{"formula": "amorphous In-Zn oxide (In:Zn = 2:1)", "case": "O atom (bonded to 4 In; 3.00 Å from the defect) at an O vacancy holding one H (charge +1; as H on metal; the missing O was bonded to 3 In and 1 Zn; nearest metals In at 1.9 Å, In at 2.3 Å, In at 2.3 Å, Zn at 2.7 Å and In at 3.3 Å)", "xc": "LAK on r2SCAN geometries", "remark": "such values missed their lab check; a learned potential made the glass", "¹⁷O QCC (C_Q) [MHz]": 2.31}
{"formula": "a-Ga-Zn-O (cation ratio Ga:Zn = 2:1)", "case": "O atom (bonded to 2 Ga and 1 Zn at 1.83 to 1.97 Å), no defects, quench #8", "xc": "r2SCAN", "remark": "such values missed their lab check; a learned potential made the glass", "¹⁷O QCC (C_Q) [MHz]": 5.43, "asymmetry parameter η of the electric field gradient tensor": 0.69}